First-principles data

hexagonal lanthana (space group P-3m1, #164), V<sub>O</sub>-V<sub>La</sub> associate, charge -2, spin 1/2, on the O site with 4 La at a mean 2.39 Å, about Cs symmetry, nucleus: La with 7 O at 2.35 to 2.71 Å, 3.95 Å from the atom with the most spin, mean of 2 alike by r2SCAN on HSE06 geometries (remark: the isotropic part lacks core polarization) -> isotropic hyperfine constant a<sub>iso</sub> of ¹³⁹La 12.1 MHz, lanthanum-139 axial hyperfine parameter b (with A∥ = a + 2b) 0.33 MHz